Simulation summary

one CH4 molecule on free-standing monolayer h-BN with a pyrene-shaped 16-atom pore (four fused rings) whose 10 edge atoms are each terminated by one H, after relaxation the defect differs on its two sides, one called upper by HSE06-D3(BJ) on r2SCAN+rVV10 geometries (remark: r2SCAN+rVV10 missed its lab check on the few such cases measured; the top lies outside the opening, and another way may avoid it; partly strain, at r2SCAN+rVV10's lattice constant; only a gas that has settled in a well meets a barrier) -> permeation transition-state energy relative to the gas phase -0.098 eV
defect-free freestanding 1H-MoTe2 monolayer with one He atom on it by r2SCAN+rVV10 (remark: r2SCAN+rVV10 missed its lab check on the few such cases measured) -> permeation transition-state energy relative to the gas phase 3.76 eV, adsorption energy at the physisorption minimum (negative for binding) -0.009 eV, adsorption energy in the well inside the pore (vs. free gas, negative if bound) 3.16 eV, activation energy for permeation from the physisorbed state 3.77 eV, barrier from the energy minimum inside the pore to the highest point along the translocation pathway 0.61 eV
one He atom on free-standing monolayer 1H-MoSe2 with O in place of one Se of the upper face by rev-vdW-DF2 on r2SCAN+rVV10 geometries (remark: r2SCAN+rVV10 missed its lab check on the few such cases measured; partly strain, at r2SCAN+rVV10's lattice constant) -> permeation transition-state energy relative to the gas phase 4.75 eV, energy barrier for transmission through the membrane from the physisorbed state on the upper side 4.79 eV